Simulation summary

BaZnS2O8 (R-3) by PBEsol (remark: doubtful) => harmonic average of the effective mass of holes over crystal directions 2.994 m0
CuYTe2 (R3m) by r2SCAN+D3(BJ) => harmonic average of the effective mass of holes over crystal directions 0.349 m0